Calculated properties

| Formula | Symmetry | Case | Theory | Remark | Highest phonon wavenumber at q = 0 (without LO–TO splitting) [cm-1] |
|---|---|---|---|---|---|
| AsAt3 | R-3 | pressure: 6 GPa | PET-MAD-S 1.6+D3(BJ) (machine-learned potential) | without LO-TO splitting | 173 |